At the HSE06 on r²SCAN geometries level, an O atom (bonded to 1 In, 2 Ga and 1 Zn; 3.94 Å from the defect) at interstitial H (charge -1; as H on metal; nearest metals Ga at 1.9 Å, In at 1.9 Å, Ga at 3.2 Å, Ga at 3.2 Å and Ga at 3.4 Å) in InGaZnO4 with an amorphous structure (remark: such values missed their lab check; a learned potential made the glass; usually not the lowest form at this charge; includes a lasting rearrangement of the glass) shows a quadrupole coupling C_Q of ¹⁷O of 3.11 MHz.